DFT results

crystal  space group  case  functional  remark  electron effective mass [m₀]  lab value
fluorite CdF$_{2}$  Fm-3m  -  vdW-DF-C09  -  0.36  electron mass 0.4 m_e
Pb3SSe2  P-3m1  -  TASK  doubtful  0.18  -
rhombohedral AlBiFe2O6  R3  -3% uniaxial strain parallel to [0001]  DFT (PBEsol)  -  1.60  -
SiO$_{2}$  Cc  at a pressure of 4 GPa  RPBE  -  1.02  SiO2 (amorphous): electron mass 0.5 m_e (film, tunnelling effective mass, thermally grown thin oxide, Fowler-Nordheim tunnelling)
KHF$_{2}$  I4/mcm  uniaxially strained by +1.5% along [100]  DFT (PBE)  -  0.57  -
PbB2GeO6  R-3  -  DFT (PBE)  -  0.56  -
YInN2  Cmmm  -  DFT (PBEsol)  -  0.14  -
Pb$_{4}$SSe$_{3}$  Pmm2  -  rev-vdW-DF2  doubtful: the gap is so narrow that the bands may be inverted  0.13  -